DFT results

crystal; symmetry; theory; reflectivity at 450 nm [%]; reflectivity at 550 nm [%]; reflectivity at 633 nm [%]; reflectivity at 650 nm [%]
CaAg4Ga2; R-3m; r2SCAN meta-GGA; 68; 81; 84; 84
LaRh₂Ge; No. 63; r2SCAN meta-GGA; 51; 52; 52; 53
YPt₆Ga₄; No. 187; r2SCAN meta-GGA; 48; 52; 55; 55
Zr₄CSb₂As; No. 164; r2SCAN meta-GGA; 46; 51; 55; 54
CoPt₃Te₈; No. 12; r2SCAN+rVV10; 57; 61; 58; 58
Ag6InGa8; R-3; r2SCAN meta-GGA; 78; 78; 78; 78
Zr₃NiSi₂; No. 62; r2SCAN meta-GGA; 46; 48; 52; 53
ordered Mg₁.₅Zn₁.₅Ag; No. 47; r2SCAN meta-GGA; 80; 81; 79; 79